Computed values

Within r²SCAN with HSE06 band edges, Gd on In's site in InAlP2 (P-4m2) is found to have a single stable charge state of the dopant of 0.00 e.